First-principles data

Crystal, System, Method, Remark, Result
Pmc21 MgZnO2 doped with 1.3×10^21 cm^-3 F on O sites (3.12% substitution), "ordered alloy, periodic array of neutral dopants, site beside 2 Mg and 2 Zn, at the undoped r2SCAN lattice, site symmetry m, no spin-orbit coupling", LAK on r2SCAN geometries, "the same calculation in HSE06 missed its lab check; another form is close in energy, and other methods may prefer it", band-filling shift of the absorption edge for as many electrons in the rigid bands of the dopant-free host 1.094 eV; optical effective mass for the same electron doping modeled by a rigid Fermi-level shift in the undoped host 0.505 mₑ; unscreened plasmon energy of the undoped host at matched electron density in the rigid-band approximation (RBA) 1.90 eV
GaAlAs2 (P-4m2) with a substitutional Cd concentration of 6.8×10²⁰/cm³ (6.25% of Al lattice sites), "long-range-ordered alloy, regularly spaced neutral dopants, constrained to the pristine r2SCAN cell, no SO coupling", r²SCAN, the same calculation in HSE06 missed its lab check, optical band gap widening of the undoped host with the same number of holes in the rigid-band model 0.266 eV; rigid-band m*_opt of the dopant-free host at matched hole concentration 0.484 mₑ; unscreened intraband plasma energy ħω_p of the dopant-free host with the Fermi level rigidly shifted to the same hole density 1.40 eV
GaSb (F-43m) at 6.25% Si occupancy of the Ga site (1.1×10²¹ Si atoms per cm³), "periodic doping, neutral charge state, lattice vectors held at pristine r2SCAN+rVV10 values, SOC off", HSE06 on r2SCAN geometries, this method missed its lab check; the sampled k-points may miss some valleys, "increase in the optical gap ΔEg,opt (undoped host, equal electron density in jellium) 0.650 eV; optical effective mass of the undoped host with the same number of electrons added in a jellium background 0.201 mₑ; Drude plasma frequency of the pristine host with the same electron concentration and a uniform compensating background 2.75 eV"
β-Ga2O3 (C2/m) containing Ta_Ga defects at 9.5×10²⁰ cm⁻³ (2.5% of all Ga sites), "ordered array of neutral impurities, 6 nearest-neighbor O, pure host's r2SCAN lattice, local symmetry Cs, spin-orbit coupling neglected", LAK on r2SCAN geometries, the same calculation in HSE06 missed its lab check, band-filling shift of the absorption edge for as many electrons in the rigid bands of the dopant-free host 1.027 eV; optical effective mass for the same electron doping modeled by a rigid Fermi-level shift in the undoped host 0.427 mₑ; unscreened plasmon energy of the undoped host at matched electron density in the rigid-band approximation (RBA) 1.75 eV
"Be-doped InSb (F-43m, 2.3×10²⁰ cm⁻³, 1.56% of In sites substituted)", "periodic doping, neutral charge state, lattice vectors held at pristine r2SCAN+rVV10 values, SOC off", TASK on r2SCAN geometries, the same calculation in HSE06 missed its lab check, "increase in the optical absorption threshold energy 0.283 eV; m*h,opt 0.357 mₑ; unscreened plasma frequency 0.932 eV"
"Sn-doped GaSb (F-43m, 2.7×10²⁰ cm⁻³, 1.56% of Ga sites substituted)", "periodic doping, neutral charge state, lattice vectors held at pristine r2SCAN+rVV10 values, SOC off", TASK on r2SCAN geometries, the same calculation in HSE06 missed its lab check; the sampled k-points may miss some valleys, "increase in the optical gap ΔEg,opt (undoped host, equal electron density in jellium) 0.459 eV; optical effective mass of the undoped host with the same number of electrons added in a jellium background 0.159 mₑ; Drude plasma frequency of the pristine host with the same electron concentration and a uniform compensating background 1.54 eV"
InN (P63mc) with Se on 6.25% of the N sites (2.0×10²¹ cm⁻³), "periodic array of neutral dopants, at the undoped r2SCAN lattice, no spin-orbit coupling", r²SCAN, the same calculation in HSE06 missed its lab check, band-filling shift of the absorption edge for as many electrons in the rigid bands of the dopant-free host 2.332 eV; optical effective mass for the same electron doping modeled by a rigid Fermi-level shift in the undoped host 0.576 mₑ; unscreened plasmon energy of the undoped host at matched electron density in the rigid-band approximation (RBA) 2.19 eV
"wz-CdS (P6_3mc) with Al substituting on 6.25% of the Cd sites, 1.2×10²¹ cm⁻³", "periodic doping, neutral charge state, lattice vectors held at pristine r2SCAN+rVV10 values, SOC off", HSE06 on r2SCAN geometries, this method missed its lab check, band-filling shift of the absorption edge for as many electrons in the rigid bands of the dopant-free host 1.634 eV; optical effective mass for the same electron doping modeled by a rigid Fermi-level shift in the undoped host 0.481 mₑ; unscreened plasmon energy of the undoped host at matched electron density in the rigid-band approximation (RBA) 1.89 eV
"S-doped GaSb (F-43m, 5.5×10²⁰ cm⁻³, 3.12% of Sb sites substituted)", "periodic doping, neutral charge state, lattice vectors held at pristine r2SCAN+rVV10 values, SOC off", TASK on r2SCAN geometries, the same calculation in HSE06 missed its lab check; the sampled k-points may miss some valleys, "increase in the optical gap ΔEg,opt (undoped host, equal electron density in jellium) 0.597 eV; optical effective mass of the undoped host with the same number of electrons added in a jellium background 0.175 mₑ; Drude plasma frequency of the pristine host with the same electron concentration and a uniform compensating background 2.08 eV"
GaSb (F-43m) with Ge on 6.25% of the Ga sites (1.1×10²¹ cm⁻³), "periodic array of neutral dopants, at the undoped r2SCAN+rVV10 lattice, no spin-orbit coupling", TASK on r2SCAN geometries, the same calculation in HSE06 missed its lab check, band-filling shift of the absorption edge for as many electrons in the rigid bands of the dopant-free host 0.775 eV; optical effective mass for the same electron doping modeled by a rigid Fermi-level shift in the undoped host 0.204 mₑ; unscreened plasmon energy of the undoped host at matched electron density in the rigid-band approximation (RBA) 2.73 eV
"As-doped CdTe (F-43m, 4.5×10²⁰ cm⁻³, 3.12% of Te sites substituted)", "periodic doping, neutral charge state, lattice vectors held at pristine r2SCAN+rVV10 values, SOC off", LAK on r2SCAN geometries, the same calculation in HSE06 missed its lab check, "increase in the optical absorption threshold energy 0.178 eV; m*h,opt 0.632 mₑ; unscreened plasma frequency 0.993 eV"
2H-MoTe2 (P63/mmc) with Sb on 6.25% of the Te sites (1.6×10²¹ cm⁻³), "bulk layered crystal, periodic array of neutral dopants, at the undoped r2SCAN+rVV10 lattice, no spin-orbit coupling", TASK on r2SCAN+rVV10 geometries, the same calculation in HSE06 missed its lab check, optical band gap widening of the undoped host with the same number of holes in the rigid-band model 0.194 eV; rigid-band m*_opt of the dopant-free host at matched hole concentration 1.26 mₑ; unscreened intraband plasma energy ħω_p of the dopant-free host with the Fermi level rigidly shifted to the same hole density 1.33 eV
GaSb (F-43m) with Zn on 6.25% of the Ga sites (1.1×10²¹ cm⁻³), "periodic array of neutral dopants, at the undoped r2SCAN+rVV10 lattice, no spin-orbit coupling", r²SCAN, the same calculation in HSE06 missed its lab check, "increase in the optical absorption threshold energy 0.714 eV; m*h,opt 0.349 mₑ; unscreened plasma frequency 2.08 eV"
ZnTe (F-43m) at 6.25% Li occupancy of the Zn site (1.1×10²¹ Li atoms per cm³), "periodic doping, neutral charge state, lattice vectors held at pristine r2SCAN+rVV10 values, SOC off", LAK on r2SCAN geometries, the same calculation in HSE06 missed its lab check, optical band gap widening of the undoped host with the same number of holes in the rigid-band model 0.454 eV; rigid-band m*_opt of the dopant-free host at matched hole concentration 0.548 mₑ; unscreened intraband plasma energy ħω_p of the dopant-free host with the Fermi level rigidly shifted to the same hole density 1.67 eV